First-principles data

Substitutional selenium on the sulfur site (Se_{S}) in S2Sc3Te2 (space group P-1, #2) (1 out of 10) was studied in r²SCAN+rVV10 (remark: doubtful: it includes the strain energy of another functional's geometry), where its substitution energy E_sub equals 0.5 eV.